DFT results

compound  case  method  calculated initial band gap Eg of the thin slab with its surface states [eV]  calculated E_gap (thin slab, incl. surface states, TS) [eV]  calculated final-state band gap Eg of the thin slab (with surface states, without any gas-phase product) [eV]
α-cristobalite SiO2(101) at a hydroxyl coverage of 4.9 nm⁻² (one OH per silanol Si)  reaction O-SiH3* + tBuOH → O-SiH2(OtBu)* + H2 (co-reactant's ligand exchange; following O-H* + SiH3(NiPr2) → O-SiH3* + HNiPr2; the grafted Si is bonded to one O of the surface), A_cell = 1.63 nm²  r²SCAN+rVV10  6.60  5.17  5.97